Simulation summary

formula & symmetry & system & theory & remark & result \\
\hline
intermediate in the aqueous cleavage of the Si-O bond of SiF-O at a corner of the cube Si8O12, whose other corners bear H (a cluster model of SiO2) by OH⁻ & - & 3 further explicit waters, etchant at 1 mol/L, associative path; at this point: adduct & B3LYP-D4/C-PCM & - & Si(central)–O(leaving) bond length 1.728 Å \\
otherwise H-covered Si(110) & - & band of the Si-H stretch of SiH bonded to three Si (the lower in wavenumber of 2 such; one mode per cell) at the reacting site after the step SiH3CH3(g) → SiH3* + CH3* (at two bonded surface atoms (bare Si and bare Si)), 1.3 nm² cell & PBEsol & the product may have lower forms & mean internuclear distance r of the bonds taking part in the stretch 1.510 Å \\
IrSi & Pnma & Ir vacancy & r2SCAN + transition-state theory with r2SCAN vibrations & this method missed its lab check on diffusion in compounds; the perfect crystal would probably distort at 0 K; a lower path may exist; the crystal distorts easily, so it may depend on the cell & log10 Dd ∥ a (defect diffusivity in cm²/s, T = 300 °C) -27.8 \\
subsurface interstitial B beneath the Mo/Si-terminated tetragonal MoSi2(110) surface & - & B areal density 1.9 nm⁻², energetically preferred site between 2.15 and 4.3 Å deep & BEEF-vdW on rescaled rev-vdW-DF2 geometries & the same calculation in rev-vdW-DF2 missed its lab check on pure metals & energy of absorption per B atom from BH3 gas with release of 3/2 H2 gas (negative if exothermic) 0.59 eV; energy relative to adsorbed B 0.80 eV \\